Calculated properties

## reaction Ti(N(CH3)2)2* + H* → Ti(N(CH3)2)* + HN(CH3)2* on Si-terminated C49-TiSi2(021) (axes a < c < b)
rev-vdW-DF2 results
remark: this method missed its lab check; the saddle is only one stage's, and another may be higher; DFT didn't follow the whole path
ETS − EIS, with the reactants adsorbed separately as the initial state: 1.51 eV

## the gas-phase reaction InEt2(hmds) + HF → InEtF(hmds) + C2H6, hmds: bis(trimethylsilyl)amido
CCSD(T)//PBE0-D3(BJ) results
remark: not checked against measurements
enthalpy of reaction at 298 K: -99.3 kJ/mol

## Σ75 (7-51)[11-2] symmetric tilt grain boundary in fluorite CoSi2
r²SCAN results
remark: not checked against measurements; may include another fault beside the boundary; a lower structure may exist; may depend on the cell's size
work of separation: 2.85 J/m²

## clean W(110), reaction AlMe3 → C3H8Al* + H* (by C-H scission; AlMe3 = trimethylaluminium) at a full inhibitor layer of acetic acid (bound by AcOH → C2H3O2* + ½ H2; 7.4 per nm²), supercell area of 1.48 nm²
r2SCAN+rVV10 results
remark: not checked against measurements; the inhibitors move aside, over an unknown barrier
TS energy relative to separated reactants: 2.31 eV
activation barrier from the adsorbed state: 3.61 eV
change in transition-state energy on inhibition, inhibited minus uninhibited, most favourable site on each surface: 4.13 eV
reaction energy with the products still adsorbed, referenced to the separated reactants: 2.00 eV

## 4H-CSi, interstitial nitrogen complexed with interstitial nitrogen, 4H polytype, charge +1, spin 1/2, about C1 symmetry, nucleus: N with 2 C at 1.42 to 1.43 Å and 1 Si at 1.67 Å, part of the defect and with the most spin
r2SCAN on HSE06 geometries results
remark: this charge is never the stable one
¹⁴N nuclear quadrupole coupling constant: 3.39 MHz
Voronoi atomic spin population ρ: 0.204 electrons

## additional antimony atom in the amorphous Si2N2O matrix, in charge state 0, mean value across supercells
r²SCAN results
remark: not checked against measurements; a learned potential made the glass; the guest binds to a flaw of the glass in some cells
barrier for 10 Å migration out of its deepest site: 3.94 eV

## HCN_ad → CH_ad + N_ad on RhSi(011) (MnP-type, Si-terminated, axes b < a < c)
optB88-vdW//rev-vdW-DF2 results
remark: the same calculation in rev-vdW-DF2 missed its lab check
activation energy from the adsorbed reactant: 2.26 eV
transition-state level on the energy profile, with the gas-phase reactant as zero: 1.26 eV

## silyl-transfer reaction TaBr5 + SiHCl3 → Ta(SiCl3)Br4 + HBr in the gas phase
PW6B95-D3(BJ)//ωB97X-D3(BJ) results
remark: not checked against measurements
ΔH_rxn at 298 K: 104.4 kJ/mol

## fluorite-type PtAl2 (Fm-3m), r2SCAN structure
PBEsol + Boltzmann transport with a constant mean free path results
remark: the same calculation in r2SCAN missed its lab check
normal Hall coefficient at 295 K (low field, negative for n-type conduction): 0.511 ×10⁻¹⁰ m³/C

## porous low-k organosilicate glass (SiCOH) with two methyl groups per three Si atoms (simulated as Si27C18O45H54), one Ne atom, TS geometry at one supercell's bottleneck, centred 2.89 Å from the nearest atom of the empty host, with a closest Ne–O contact of 2.94 Å
r2SCAN+rVV10 results
remark: the glass is a bond-switching model; a lower path may be missing
guest harm. vib. freq. (highest, glass fixed): 60 cm^-1

## H2 on Rh(111) with 7.9 preadsorbed O atoms per nm², A = 1.01 nm²
optB88-vdW//rev-vdW-DF2 results
remark: the same calculation in rev-vdW-DF2 missed its lab check on clean surfaces
adsorption energy (negative values indicate binding): -0.09 eV

## an adlayer of N(CH3)2 on Ru/Si-terminated CsCl-type RuSi(110), 0.97 nm² cell
rev-vdW-DF2 results
work function at an adsorbate density of 1.0 nm⁻²: 4.32 eV
mean net charge per adsorbate from Bader analysis, coverage 1.0 per nm²: -0.61 e
work function at an adsorbate density of 2.1 nm⁻²: 3.74 eV
mean net charge per adsorbate from Bader analysis, coverage 2.1 per nm²: -0.63 e
work function at an adsorbate density of 3.1 nm⁻²: 3.39 eV
mean net charge per adsorbate from Bader analysis, coverage 3.1 per nm²: -0.64 e